Computed values

isolated neutral Cl–Ir diatomic system, lowest-energy state found, classical scattering from the repulsive branch, as a function of c.m. collision energy by scalar-relativistic PBE0 (remark: not checked against measurements) => diffusion cross section at 100 eV 4.01 Å², diffusion cross section at 300 eV 2.58 Å², diffusion cross section at 1000 eV 1.41 Å², diffusion cross section at 3000 eV 0.727 Å²
isolated neutral Cr–Cs diatomic system, lowest-energy state found, classical scattering from the repulsive branch, as a function of c.m. collision energy by scalar-relativistic MP2 (remark: not checked against measurements; less sure, as one determinant describes the pair poorly) => diffusion cross section at 100 eV 4.64 Å², diffusion cross section at 300 eV 2.86 Å², diffusion cross section at 1000 eV 1.50 Å², diffusion cross section at 3000 eV 0.785 Å²